Calculated properties

Compound  Case  Theory  Remark  Result
low-density a-InGaZnO₄ model with ρ = 4.75 g·cm⁻³  O atom (neighbours Ga at 1.86 Å (which has 4 O), Ga at 1.87 Å (4 O), In at 2.17 Å (5 O); 2.55 Å from the defect) at an O vacancy (charge +2; the missing O was bonded to 3 In and 1 Ga; nearest metals In at 2.0 Å, In at 2.2 Å, Ga at 2.4 Å, In at 2.8 Å and Zn at 3.6 Å), broadening = 1 eV, energy calibrated to expt. ZnO peak  LAK with a full core hole on r2SCAN geometries  not checked against measurements; a learned potential made the glass; includes a lasting rearrangement of the glass  O K-edge absorption cross section at the 1st of 3 peaks 1.24 Mb; absolute height of the 2nd of 3 peaks in the oxygen K-edge absorption spectrum 0.93 Mb; σ_abs at the 3rd of 3 O K-edge peaks 0.42 Mb
amorphous InGaZnO_x (In/Ga/Zn molar ratio 1/1/2)  O atom (neighbours Ga at 1.91 Å (which has 4 O), Ga at 1.94 Å (4 O), Zn at 1.95 Å (4 O)), defect-free, melt-quenched sample 6, broadened by 1 eV, energy scale aligned to the experimental peak of ZnO  LAK with a full core hole on r2SCAN geometries  not checked against measurements; a learned potential made the glass  O K-edge absorption cross section at the 1st of 2 peaks 1.18 Mb; absolute height of the 2nd of 2 peaks in the oxygen K-edge absorption spectrum 0.48 Mb